| Compound | System | Method | Remark | Initial-state O 1s binding energy relative to the average for oxygen in the defect-free film [eV] | O 1s binding energy shift without final-state effects, relative to the same atom in the absence of the defect [eV] |
|---|---|---|---|---|---|
| a-InGaZnO₄ obtained at a quenching rate of 270 K ps⁻¹ | O atom (neighbours Ga at 1.78 Å (which has 4 O), Zn at 1.94 Å (4 O), Zn at 2.00 Å (3 O); 2.73 Å from the defect) at an O vacancy holding one H (charge +1; as H on metal; the missing O was bonded to 1 In, 1 Ga and 2 Zn; nearest metals Zn at 1.6 Å, In at 2.2 Å, Zn at 2.6 Å, Ga at 3.1 Å and In at 3.4 Å) | r2SCAN | not checked against measurements; a learned potential made the glass; includes a lasting rearrangement of the glass; without the cell's charged background, about 0.2 eV higher per unit of positive charge; with the core hole its sign may differ | -0.32 | -0.79 |